Compound, Space group, System, Functional, Remark, Result
cobalt disilicide, "Fm3̄m, cubic", Zn_Co, RPBE, not checked against measurements, "E_f − E_f,min for Zn sites, Co-rich limit bounded by zero native defect formation energy 0.61 eV; E_f − E_f,min for Zn sites, Si-rich limit bounded by zero native defect formation energy 0.00 eV; defect formation energy relative to the lowest-energy Zn site, with chemical potentials halfway between their extremes 0.00 eV"
CoSi, P213, Zn on Co's site, RPBE, not checked against measurements, "E_f − E_f,min for Zn sites, Co-rich limit bounded by zero native defect formation energy 2.89 eV; E_f − E_f,min for Zn sites, Si-rich limit bounded by zero native defect formation energy 0.00 eV; defect formation energy relative to the lowest-energy Zn site, with chemical potentials halfway between their extremes 1.16 eV"
nickel monosilicide, "Pnma, orthorhombic", Zn_Ni, r2SCAN, not checked against measurements, "E_f − E_f,min for Zn sites, Ni-rich limit bounded by zero native defect formation energy 3.11 eV; E_f − E_f,min for Zn sites, Si-rich limit bounded by zero native defect formation energy 0.00 eV; defect formation energy relative to the lowest-energy Zn site, with chemical potentials halfway between their extremes 1.00 eV"